Q: What does PBEsol give for AuAgY3La (I4/mmm, #139)?
A: The formation energy is -0.39 eV per atom.

Q: What does PBEsol give for Mn2YbGe2 (I4/mmm, #139)?
A: The formation energy is -0.43 eV per atom.